DFT results

- fluorinated alpha-Al2O3(0001), 15.3 F/nm², reaction Al* + 3 F* + 2 HI(g) → Al vacancy + AlFI2(g) + 2 HF(g) at a top Al atom (originally bonded to 3 O and 3 F), simulation cell with a 1.37 nm² cross-section parallel to the surface: RPBE//r2SCAN+rVV10 (remark: r2SCAN+rVV10 missed its lab check on which materials etch) overall energy of reaction per atom etched 3.00 eV
- HfF4 (bulk) (C2/c), etch reaction HfF4(s) + 3 CH3SH(g) → HfF(SCH3)3(g) + 3 HF(g): rev-vdW-DF2//r2SCAN+rVV10 (remark: only r2SCAN+rVV10 has a lab check's verdict) overall energy of reaction per atom etched 4.68 eV